Calculated properties

Within LAK on r²SCAN geometries, a Ga atom (bonded to 5 O; 3.16 Å from the defect) at an O vacancy holding one H (charge -1; as H on metal; the missing O was bonded to 2 Ga and 2 Zn; nearest metals Zn at 1.3 Å, Zn at 1.6 Å, Ga at 2.3 Å, In at 2.8 Å and Ga at 3.2 Å) in amorphous InGaZnO4 quenched at 3 K/ps (remark: such values missed their lab check; a learned potential made the glass; it may ionize in a larger cell; metals trap two of the electrons, and in HSE06 such forms are almost never as stable as charge +1) is found to have a ⁷¹Ga C_Q of -10.2 MHz.